Simulation summary

At the r2SCAN0 level, Al3InP2As2 [R3m, #160] shows a calculated band gap of 2.82 eV.
According to RPA@r2SCAN, AlIn3N3As [P3m1, #156] has a formation energy of -0.18 eV per atom.
At the GGA-PBEsol level, MoWTiSi6 [Fmm2, #42] (remark: without LO-TO splitting) shows a highest zone-center phonon of 402 cm⁻¹.
At the SevenNet-l3i5 (machine-learned potential) level, TaAlPb2O6 [Fm-3m, #225] shows a volume of 12.4 Å³ per atom.
At the HSE12s level, L12 Pt3Co (+3.6% [110]/[001] shear strain) shows a lowest optical phonon at the zone centre (negative if imaginary) of 106.1 cm⁻¹.
At the PET-OMAD-S+D3(BJ) (machine-learned potential) level, Hg3Se2Te [Cm, #8] shows a volume of 29.7 Å³ per atom.
At the PET-OMAD-S (machine-learned potential) level, ZrW2AlC2 [P63/mmc] shows a shear modulus (Hill average) of 129.4 GPa, a Young's modulus (Hill average) of 323.5 GPa, an elastic constant C11 of 370.2 GPa, an elastic constant C12 of 138.8 GPa, an elastic constant C13 of 146.1 GPa and an elastic constant C33 of 342.4 GPa.
At the GGA-PBEsol level, BaAg2As4 [Fddd] shows a density of 6.525 g/cm³, a mean distance to the nearest neighbour of 2.616 Å, a lattice constant a of 6.992 Å, a lattice constant b of 8.563 Å, a lattice constant c of 22.20 Å and a mean distance from the As site to its 3 nearest neighbours of 2.480 Å.